DFT results

Q: What does r2SCAN give for the Ti_Ir-H_i pair in cubic Ir (space group Fm-3m) (supercell of 108 sites, pair distance 1.85 Å, 3 shared host neighbours, H with 3 neighbouring Ir)?
A: The closest H-Ir contact is 1.74 angstrom.